DFT results

## monoclinic CsKTi$_2$O$_{12}$I$_2$ (space group C2)
HSE06 hybrid DFT results
remark: doubtful: it includes the strain energy of another functional's geometry
enthalpy of mixing ΔH$_{mix}$ from the P312 end members CsTiO$_6$I and KTiO$_6$I: 8.920 meV atom⁻¹